Computed values

We ran HSE06 on Hg₂SeTe (R3m) and found that its formation energy is -0.28 eV atom⁻¹.

We ran PBEsol on the cesium rubidium magnesium iodide CsRbMgI₄ (I4mm) and found that its formation energy is -1.51 eV atom⁻¹.

When the lanthanum chromium fluoride LaCrF₆ (Fm-3m) is calculated with PBEsol, the formation energy is -3.34 eV atom⁻¹.

We ran PBEsol on the barium copper hafnium sulfide Ba₂Cu₂HfS₅ (C2/m) and found that its formation energy is -1.51 eV atom⁻¹.